First-principles data

Q: What does r2SCAN+D3(BJ) give for NbIO4F2 (P1) (remark: doubtful: the cell and its end members may not have kept one structure)?
A: The formation energy referenced to the Cc phases of IO2F and NbO2F is -4.703 meV per atom.